Zr2VO5(PO4) (space group Aem2) by DFT (r2SCAN) -> ε_inf 3.73, wavenumber of the softest optical phonon 40 cm-1, highest zone-centre phonon wavenumber with the longitudinal-optical (LO) correction 1279 cm-1, greatest of the three principal refractive indices 2.01, max. principal BEC of Zr 7.24 e
half-Heusler ZrRhSb by DFT (r2SCAN) -> ε_inf 15.11, lowest zone-center optical phonon frequency 184 cm-1, highest zone-centre phonon wavenumber with the longitudinal-optical (LO) correction 246 cm-1, mean wavenumber of the polar vibrational modes 204 cm-1
PTeI (space group #160) by HSE06+D3 -> ε_inf 17.53, lowest zone-center optical phonon frequency 86 cm-1, highest zone-centre phonon wavenumber with the longitudinal-optical (LO) correction 345 cm-1
scheelite-type sodium bismuth double tungstate (space group #82) by DFT (r2SCAN) -> ε_inf 4.52
Tl2TeS2 (space group #36) by DFT (r2SCAN) -> ε_inf 11.17
Na2HfF6 (sodium hexafluorohafnate(IV)) (space group #14) by DFT (r2SCAN) -> ε_inf 2.04, lowest zone-center optical phonon frequency 26 cm-1, highest zone-centre phonon wavenumber with the longitudinal-optical (LO) correction 587 cm-1
Sr(ClO2)2 (strontium chlorite) (space group #68) by DFT (r2SCAN) -> ε_inf 2.92
KLiF2 (space group #61) by DFT (r2SCAN) -> ε_inf 1.95
LiCN (lithium cyanide) (space group #62) by DFT (r2SCAN) -> ε_inf 1.94, lowest zone-center optical phonon frequency 56 cm-1, highest zone-centre phonon wavenumber with the longitudinal-optical (LO) correction 2174 cm-1, mean wavenumber of the polar vibrational modes 315 cm-1
Sn2TeI2 (space group #164) by DFT (r2SCAN) -> ε_inf 10.27, lowest zone-center optical phonon frequency 31 cm-1, highest zone-centre phonon wavenumber with the longitudinal-optical (LO) correction 141 cm-1, mean wavenumber of the polar vibrational modes 31 cm-1
PtSi2As2 (space group Pmmn) by DFT (r2SCAN) -> ε_inf 13.00, lowest zone-center optical phonon frequency 34 cm-1, highest zone-centre phonon wavenumber with the longitudinal-optical (LO) correction 485 cm-1
Sm2WSiO8 (space group #82) by DFT (r2SCAN) -> ε_inf 4.09, wavenumber of the softest optical phonon 50 cm-1, highest zone-centre phonon wavenumber with the longitudinal-optical (LO) correction 940 cm-1, width of the negative-permittivity region between 770 and 1250 cm⁻¹ 105 cm-1
Cs2TiW3O12 (space group #166) by hybrid DFT (HSE06) -> ε_inf 4.87, lowest zone-center optical phonon frequency -187 cm-1, highest zone-centre phonon wavenumber with the longitudinal-optical (LO) correction 968 cm-1
K11Na10Cl21 (space group Imm2) by DFT (r2SCAN) -> ε_inf 2.35
BiOI (bismuthyl iodide) (space group #139) by DFT (r2SCAN) -> ε_inf 5.94
K2Th2P3F (space group P-6m2) by DFT (r2SCAN) -> ε_inf 7.40, lowest zone-center optical phonon frequency 27 cm-1, highest zone-centre phonon wavenumber with the longitudinal-optical (LO) correction 308 cm-1, lowest IR-active phonon frequency 59 cm-1, static birefringence Δn(0) 1.99